* ClF6K (R-3): PET-MAD-S 1.6 (machine-learned potential) volume 13.8 Å³ per atom
* Ga3In3SeTe5 (Cm), 2D form, 2 layers: HSE06+D3 (remark: doubtful) electron affinity 3.51 eV
* Ta5Mo4 (I4/mmm): DFT-PBEsol lowest optical phonon at the zone centre (negative if imaginary) 107.6 cm⁻¹
* Ag2BaZn2 (I4/mmm): PET-MAD-S 1.6 (machine-learned potential) formation energy -0.22 eV per atom
* molybdenum dioxide (MoO2) (Fm-3m), (311) face, 8.9 Å film: DFT-HSE06 calculated band gap 1.91 eV
* (10-10) N3RuTa2 surface (P-62m), 4.4 Å film: DFT-PBEsol density of states within about 0.2 eV of the Fermi level 0.993 states/eV per atom
* Be2SSe5Zn4 (P3m1), neutral point defect S_Se (site 5 of 5), 48-atom cell, from the pure elements: DFT-r2SCAN formation energy -0.19 eV
* Hf4S7Se (Cm), 2D form, 1 layer: r²SCAN+rVV10 formation energy -1.77 eV per atom
* 1T-SSeSn, 2D form, 5 layers: DFT (LDA) (remark: doubtful) electron affinity 6.37 eV
* wolframite nickel tungstate, point defect As_W, 12.5% As: DFT-r2SCAN (remark: not the ground state) largest spin moment on one atom 1.751 μB
* Zr3Ge2SiN8 (Imm2), neutral Si interstitial, 28-atom cell: TM (remark: doubtful: the cells may differ in a second way, such as a distortion that only some of them made, so their differences needn't come from the stated change) calculated widest gap near the Fermi level 0.775 eV, calculated gap between filled and empty levels 0.775 eV
* Si2Ti2W (P4/mbm): DFT (LDA) density of states within about 0.4 eV of the Fermi level 0.470 states/eV per atom
* PtCu (I41/amd), (001) surface, 15.2 Å film: TM density of states within about 0.2 eV of the Fermi level 1.029 states/eV per atom
* Zn3WN4 (I-42m): DFT-r2SCAN lattice constant a 4.615 Å, lattice constant c 9.114 Å
* Rb2LiRhH6 (P-3m1), (11-20) surface, 11.8 Å film: HISS electron affinity 1.43 eV
* (010) IrNiY2 surface (Amm2), 3.9 Å film: DFT-r2SCAN mean distance to the nearest neighbour 2.590 Å, distance between the film's outermost nuclei 2.489 Å, shortest distance between two atoms 2.468 Å